Simulation summary

## O$_{4}$PtTi (No. 109), temperature: 300, mass of: Ti, mass: 195.1
Boltzmann equation in r2SCAN+U, with Ti's mass set to 195.1 results
off-diagonal fraction of the phonon thermal conductivity at 300 K in an r2SCAN+U BTE calculation with the mass of one atomic species changed: 2.86 %
ratio of four-phonon to total scattering for heat-transporting modes at T = 300 K in an r2SCAN+U BTE calculation with the mass of one atomic species altered: 5.9 %
mean free path Λ$_{50}$ at which the normalised cumulative κ$_{lat}$ reaches 0.5 (r²SCAN+U BTE, one element's mass modified, T = 300 K): 59.9 nm
a-axis lattice thermal conductivity at 300 K (BTE, r2SCAN+U, atomic mass of one element modified): 11.01 W/(m K)
lattice thermal conductivity along the b axis at 300 K (BTE, r2SCAN+U) with the atomic mass of one element modified: 11.01 W/(m K)
lattice thermal conductivity along the c axis at 300 K (BTE, r2SCAN+U, one element's mass altered): 13.77 W/(m K)

## Mg$_{3}$O$_{8}$Zn (No. 148)
DFT (r2SCAN) results
D$_{calc}$: 3.89 g/cm³
energy above the convex hull of competing phases: 144 meV/atom
cohesive energy E$_{c}$: 4.07 eV/atom

## YSc3 (Cmcm)
DFT (r2SCAN) results
site magnetic moment (max.): 0.50 Bohr magnetons
magnetization: 0.00 T
absolute spin polarisation at the Fermi level: 0.00 %
magnetic energy difference ΔE = E$_{other}$ − E$_{FM}$ (lowest-energy other order): -8 meV per magnetic atom

## PdSSn (No. 198), temperature: 300
Boltzmann equation in r2SCAN+rVV10 results
orientation-averaged phonon thermal conductivity at 300 K from r²SCAN Boltzmann transport calculations: 14.29 W/(m K)
lattice thermal conductivity along the least conductive direction at 300 K (BTE, r2SCAN): 14.29 W/(m K)
lattice thermal conductivity anisotropy ratio κ$_{max}$/κ$_{min}$ at 300 K (BTE, r2SCAN): 1.00
average phonon linewidth-to-frequency ratio at 300 K from the Boltzmann transport equation with r2SCAN: 0.60 %
ratio of coherence conductivity κ$_{c}$ to total lattice thermal conductivity κ$_{L}$ at 300 K (BTE with the r2SCAN functional): 1.00 %

## CsGe$_{7}$P$_{15}$ (No. 160), temperature: 300
r2SCAN+rVV10 results
c-axis lattice thermal conductivity at 300 K from the Boltzmann transport equation with r2SCAN: 7.69 W/(m K)

## CuNb$_{3}$O$_{8}$ (No. 1)
DFT (PBEsol) results
elastic shear modulus: 41 GPa
E: 114 GPa

## CaCo$_{2}$MnO$_{6}$ (No. 8), temperature: 300
hybrid DFT (HSE06) results
remark: without scattering by spins
HSE06 BTE lattice thermal conductivity κ$_{L}$ in the best-conducting direction at 300 K: 42.32 W/(m K)
Tr(κ$_{L}$)/3 of the isotope-pure crystal at 300 K from the phonon Boltzmann equation with HSE06: 30.59 W/(m K)
phonon thermal conductivity along a at 300 K from the BTE with HSE06 force constants: 42.31 W/(m K)
lattice thermal conductivity along the b axis at 300 K from the Boltzmann transport equation with HSE06: 39.31 W/(m K)
phonon thermal conductivity along c at 300 K from Boltzmann transport calculations with the HSE06 hybrid functional: 11.61 W/(m K)

## NO$_{6}$TaV$_{2}$ (No. 205)
DFT (r2SCAN) results
elastic shear modulus: 44 GPa
E: 113 GPa

## ZrW2O8 (P213)
hybrid DFT (HSE06) results
calculated direct band gap: 5.27 eV
experimental value: band gap 4.0 eV (powder)

## Cu$_{2}$LiSb$_{2}$Sr (No. 164)
DFT (r2SCAN) results
D$_{calc}$: 5.98 g/cm³
energy above the convex hull of competing phases: 15 meV/atom
cohesive energy E$_{c}$: 3.29 eV/atom
DOS at the Fermi level: 0.37 per eV per atom

## B$_{4}$MgN$_{2}$Sc$_{2}$Ti (No. 166)
DFT (PBEsol) results
electrical resistivity at 300 K: 11 uOhm cm

## AsP (No. 225)
DFT (r2SCAN) results
charge-current spin polarization P$_{j}$ (majority spin positive): 0.00 %
lowest intraband plasma frequency over all polarization directions: 9.74 eV
maximum plasma frequency over all directions: 9.74 eV
resistivity–MFP product: 7.6 10⁻¹⁶ Ω m²
ρλ along the best axis: 7.6 10⁻¹⁶ Ω m²
resistivity scaling figure of merit ρ$_{0}$ × λ (worst axis): 7.6 10⁻¹⁶ Ω m²

## BrSTi (No. 59)
r2SCAN+rVV10 results
elastic shear modulus: 27 GPa
E: 63 GPa

## claudetite (As$_{2}$O$_{3}$)
DFT (r2SCAN) results
high-frequency dielectric constant ε$_{∞}$ (r2SCAN): 3.75

## AuNa$_{2}$P (No. 63), wavelength: 589
hybrid DFT (HSE06) results
refractive index n at 589 nm from the HSE06 band structure: 2.83
birefringence at 589 nm from the HSE06 band structure: 0.679

## MgSnTe$_{2}$ (No. 186)
r2SCAN+rVV10 results
incompressibility: 48 GPa

## ThNiPb (F-43m)
DFT (r2SCAN) results
calculated direct band gap: 0.58 eV

## O$_{2}$ScY (No. 166)
DFT (r2SCAN) results
elastic shear modulus: 57 GPa
E: 149 GPa

## Li$_{4}$N$_{7}$Y$_{2}$Zr$_{3}$ (No. 164)
DFT (r2SCAN) results
D$_{calc}$: 5.24 g/cm³
energy above the convex hull of competing phases: 13 meV/atom
cohesive energy E$_{c}$: 5.62 eV/atom
DOS at the Fermi level: 0.11 per eV per atom

## GeMo$_{2}$Tc (No. 131)
linear response in r2SCAN results
λ$_{ep}$ (r2SCAN): 0.59

## Cu$_{3}$O$_{4}$Pd (No. 65)
r2SCAN+U results
incompressibility: 169 GPa

## La$_{2}$LiMg$_{3}$ (No. 166), (10$\bar{1}$7) surface plane
DFT (r2SCAN) results
work function Φ: 3.1 eV

## BeGa$_{2}$GeP$_{4}$ (No. 121), temperature: 300, mass of: Be, mass: 130.0
Boltzmann equation in r2SCAN+rVV10, with Be's mass set to 130 results
relative coherence contribution to the lattice thermal conductivity at 300 K (BTE, r2SCAN, one element's mass changed): 0.21 %
four-phonon scattering fraction for heat-carrying modes at 300 K from the Boltzmann transport equation with r2SCAN and an altered atomic mass for one element: 7.3 %
κ-weighted median phonon MFP at 300 K with mass substitution on one element (Boltzmann transport, r2SCAN meta-GGA): 354.9 nm
κ$_{L}$ along a at 300 K (BTE, r2SCAN, one element's mass modified): 40.60 W/(m K)
r2SCAN lattice thermal conductivity κ$_{lat}$ in the b direction at 300 K from the Boltzmann transport equation with one element's mass altered: 40.60 W/(m K)
κ$_{ph}$ ∥ c (300 K, phonon BTE, DFT-r2SCAN, modified mass for one element): 39.44 W/(m K)

## CdO$_{9}$V$_{4}$ (No. 85), temperature: 300
r2SCAN+U results
4-phonon to total scattering rate ratio τ$_{4ph}$⁻¹/τ$_{tot}$⁻¹ for heat-carrying modes (phonon BTE, r2SCAN+U, 300 K): 7.9 %
r2SCAN+U BTE phonon MFP at 50% thermal conductivity accumulation at 300 K: 28.9 nm